Simulation summary

ikunolite (Bi4S3) in R-3m, Te substituting for S (6-fold site), 1 in 12 / HSE06+D3(BJ) (remark: doubtful: it includes the strain energy of another functional's geometry) / substitution energy 0.89 eV
AlAuS2(001) surface in C2/c, 14.6 Å film / r2SCAN / E_vac − E_CBM 3.97 eV
AmRbO2F2(11-20) surface in R-3m, 8.5 Å film / HSE12s / VBM depth below vacuum 6.43 eV
Al3In2NAs3Sb in Cm / PBEsol / E_f -0.24 eV per atom
Mn2Ni3Si in P63/mmc, Al substituting for Si, 1 in 6 / HSE06 / substitution energy 0.51 eV
AuSr6Ba2 in Fm-3m, neutral barium self-interstitial, 36-atom cell / mBEEF / DOS within ~0.4 eV of EF 1.140 states/eV per atom
B3 MgSe, niobium on the magnesium site, 1 in 27 / DD-r2SCANH / computed largest Eg near the Fermi energy 1.658 eV / total magnetic moment per cell 3 μ_B / maximum atom-resolved spin moment 2.015 μ_B; vs experimental value: undoped MgSe (zinc blende, F-43m): band gap 4.05 eV (300 K)
Mn2FeAl3 in P4/mmm / r2SCAN / net spin moment 0.77 μB per atom
Bi2Rh7NiMg10 in I4/mmm, far pair / LDA (remark: doubtful: it includes the strain energy of another functional's geometry) / binding energy Eb of the defect pair (negative for attraction) 0.005 eV
PdLaSi in P213, barium on the lanthanum site, 25% Ba / r2SCAN+SOC (remark: doubtful: the average over energy may be far from the value at the Fermi level itself, and can even change the other way) / DOS within ~0.4 eV of EF 0.515 states/eV per atom
Ir3ZrB4 in P63/m / r2SCAN / cell length a 7.592 Å / lattice parameter c 3.524 Å
rhombohedral AlLaO3 in R-3c / AM05 / computed largest Eg near the Fermi energy 3.781 eV / computed HOMO-LUMO gap 3.781 eV; vs experimental value: band gap 5.6 eV (perovskite)
Ru7MnSi4 in Cm, close pair / PBEsol / cell length a 10.43 Å / lattice parameter b 7.961 Å / lattice parameter c 9.041 Å / minimum Mn–Mn separation 2.563 Å
BeRb4P2, slab model of the (11-20) surface, about 9 Å thick (on the ordered crystal's own axes), with Mg for the outermost Be / HSEsol / computed Eg^dir 0.875 eV
Y4CN in Imma / PBEsol / E_f -0.77 eV per atom
Sn2GaFe4Ge in I4mm / BEEF-vdW (remark: doubtful: it includes the strain energy of another functional's geometry) / E_f 0.21 eV per atom